Calculations on Hg1 K1 P1 in P6_3/mmc with DFT-HSE06 yield a calculated band gap of 0.00 eV.
Calculations on As2 Mg1 Sn2 in I4_1/amd with r2SCAN+rVV10 yield a shear modulus of 20 GPa and a Young's modulus of 53 GPa.
Calculations on Be8SiC5 in I-4m2 with AFQMC on cohesion (with the RPA's size correction) yield a cohesive energy by AFQMC of 5.28 eV per atom and a share of the cohesive energy that comes from correlation of 28 %.
With DFT-r2SCAN, we obtain for Ge1 Sc2 Y1 in P2_1/m (remark: the magnetic order is undecided) a largest atomic moment of 0.37 μB, a magnetisation of 0.17 T, a size of the spin polarisation at Fermi level of 24 % and a lead of parallel spins over the best other order of 1 meV per magnetic atom.
Calculations on Ca3 O5 Zn2 in R-3m with DFT-r2SCAN yield a volume of 12.0 Å³ per atom.
Calculations on CuCoCr2Te6 in P3m1 with DFT-r2SCAN (remark: the magnetic order is undecided) yield a largest atomic moment of 3.09 μB, a magnetisation of 0.26 T, a size of the spin polarisation at Fermi level of 17 % and a lead of parallel spins over the best other order of 0.0 meV per magnetic atom.
Calculations on the (100) Rh2 S3 surface in Pbcn with DFT-r2SCAN yield an ionization energy of 5.25 eV.
With r2SCAN+rVV10, we obtain for As2 Se5 Zr1 in P-1 a volume of 27.6 Å³ per atom.
Calculations on the (010) surface of V4Rh in C2/m with DFT-r2SCAN yield a work function of 4.55 eV.
Calculations on Br3 Ge1 Rb5 Zn1 in C2/c with DFT-r2SCAN yield a volume of 39.9 Å³ per atom.
With r2SCAN+U, we obtain for Ge1 Mn1 O5 Sr1 in Cmce a magnetic moment of 0.00 μB per atom.
Calculations on Mo1 O5 Zn2 in C2/c with DFT-r2SCAN yield a density of 5.28 g/cm³, an energy above competing phases of 29 meV/atom and a cohesive energy of 4.71 eV/atom.